We ran r²SCAN on HSE06 geometries on a B-site vacancy (V_B) in cubic BN (charge -2, spin 1/2, about C3v symmetry, nucleus: N with 3 B at 1.52 Å, with the most spin) and found that its ¹⁴N NQCC is 2.13 MHz and its Voronoi spin population of the atom is 0.624 electrons.